## Pt1 S3 Se1 Sn1 (space group C2/m)
DFT (PBEsol) results
remark: doubtful
mean electronic relative permittivity: 9.536
mean lattice thermal conductivity at 300 K: 12.15 W/(m K)
mean lattice thermal conductivity at 300 K with a single isotope of each element: 12.46 W/(m K)
long-wavelength refractive index (mean over directions): 3.088

## Cd4 S1 Se2 Te1 (space group I-4)
GAM results
remark: doubtful
mean electronic relative permittivity: 6.979
long-wavelength refractive index (mean over directions): 2.642

## Mg3ZnSe4 (space group R-3m)
DFT (PBEsol) results
remark: doubtful
mean electronic relative permittivity: 7.821
mean lattice thermal conductivity at 300 K: 1.400 W/(m K)
lattice thermal conductivity across the c axis at 300 K: 1.387 W/(m K)
lattice thermal conductivity along the c axis at 300 K: 1.425 W/(m K)
mean lattice thermal conductivity at 300 K with a single isotope of each element: 1.411 W/(m K)
long-wavelength refractive index (mean over directions): 2.797

## BaSr2SiO5 (space group Fmmm)
DFT (PBEsol) results
mean electronic relative permittivity: 3.685
long-wavelength refractive index (mean over directions): 1.919

## K1 Na2 Rb1 S1 Se1 (space group Imm2)
DFT (PBEsol) results
mean electronic relative permittivity: 3.813
long-wavelength refractive index (mean over directions): 1.953

## Br1 Cl3 Li3 Na1 (space group Pm-3m)
DFT (PBEsol) results
mean electronic relative permittivity: 3.021
long-wavelength refractive index (mean over directions): 1.738
birefringence (extraordinary less ordinary index): 0.000

## MgHgZnS3 (magnesium mercury zinc sulfide) (space group P3m1)
DFT (PBEsol) results
remark: doubtful
mean electronic relative permittivity: 6.681
mean lattice thermal conductivity at 300 K: 2.634 W/(m K)
lattice thermal conductivity across the c axis at 300 K: 3.205 W/(m K)
lattice thermal conductivity along the c axis at 300 K: 1.491 W/(m K)
mean lattice thermal conductivity at 300 K with a single isotope of each element: 2.695 W/(m K)
long-wavelength refractive index (mean over directions): 2.585

## Na2MgZrSe4 (sodium magnesium zirconium selenide) (space group P2/m), (010) biaxial strain, ε = +1%
r2SCAN meta-GGA results
remark: doubtful
mean electronic relative permittivity: 6.531
long-wavelength refractive index (mean over directions): 2.555

## Ba3SrO8 (barium strontium oxide) (space group Imm2)
r2SCAN meta-GGA results
mean electronic relative permittivity: 2.857
long-wavelength refractive index (mean over directions): 1.690

## Al5P2SbAs2 (space group C2)
DFT (PBEsol) results
mean electronic relative permittivity: 9.713
long-wavelength refractive index (mean over directions): 3.117

## Y2WN4 (space group Fddd)
DFT (PBEsol) results
remark: doubtful
mean electronic relative permittivity: 7.027
long-wavelength refractive index (mean over directions): 2.651

## MoWN4 (molybdenum tungsten nitride) (space group Pmm2)
DFT (PBEsol) results
mean electronic relative permittivity: 14.35
long-wavelength refractive index (mean over directions): 3.788

## CdZnSe2 (cadmium zinc selenide) (space group P-4m2), (001) biaxial strain, ε = -1%
DFT (PBEsol) results
remark: doubtful
mean electronic relative permittivity: 8.582
long-wavelength refractive index (mean over directions): 2.929

## CdBe3Te4 (cadmium beryllium telluride) (space group R3m)
r2SCAN+D3(BJ)-ATM results
mean electronic relative permittivity: 7.126
long-wavelength refractive index (mean over directions): 2.669
birefringence (extraordinary less ordinary index): 0.074

## Al1 B1 Se4 Zn1 (space group I-4), same cell size and shape as ZnAlBS4
r2SCAN+D4 results
mean electronic relative permittivity: 6.614
long-wavelength refractive index (mean over directions): 2.572
birefringence (extraordinary less ordinary index): -0.043

## Br1 I3 O2 Sr4 (space group Cm)
r2SCAN+D3(BJ) results
mean electronic relative permittivity: 3.536
long-wavelength refractive index (mean over directions): 1.880